Calculated properties

1. CuInHfSeS$_{2}$ (space group Cmcm): r2SCAN formation energy -1.0 eV per atom
2. CaPd$_{2}$Al$_{3}$ (space group P6/mmm): r2SCAN formation energy -0.8 eV per atom